Simulation summary

| compound | space group | system | functional | remark | result |
|---|---|---|---|---|---|
| GaMgPt2 | P4/mmm | - | DFT (r2SCAN) | - | a-axis lattice constant 4.060 Å; unit-cell parameter c 3.622 Å |
| Cd2MgTe6Zn3 | Pmm2 | substitutional As impurity at the Te site (site 3 of 6), sublattice concentration 1/12 | MGGAC | doubtful | total spin magnetic moment of the cell 0.420 Bohr magnetons; largest local spin magnetic moment μ_spin 0.069 Bohr magnetons |